Computed values

- monoclinic Ba2PdIrO6 (#12): r²SCAN field gradient Vzz (Ir) 33.3 ×10²¹ V/m², field gradient's asymmetry (Ir) 0.40